W₄Se₇S [Cm, monoclinic] was studied in GFN1-xTB (tight binding) (remark: doubtful: it includes the strain energy of another functional's geometry), where its mixing energy relative to WSe₂ and WS₂ in the P63/mmc structure equals -5.457 meV/atom.